| Compound | Symmetry | System | Method | Result |
|---|---|---|---|---|
| In5Ga2P5As2 | R3m | at 1 GPa | GW (G₀W₀@PBE) | calculated band gap 0.91 eV |
| MgCd6S7 | R3m, no. 160 | - | PET-MAD-S 1.6 (machine-learned potential) | second-order elastic constant C44 13.06 GPa; Poisson's ratio (Hill) 0.384; speed of sound (longitudinal, polycrystalline) 4.276 km s⁻¹; shear sound speed (polycrystalline) 1.859 km s⁻¹; Debye characteristic temperature from elastic data 213.8 K |
| AlB2-type niobium diboride | P6/mmm, no. 191 | - | DFT (LDA) | mean atomic volume 8.9 A^3/atom |
| argentic fluoride | P2_1/c, no. 14 | +0.5% biaxial strain in the (001) plane | PET-OMat-S (machine-learned potential) | strain-induced change in total energy 0.057 meV/atom; average in-plane stress (tensile positive) 0.115 GPa |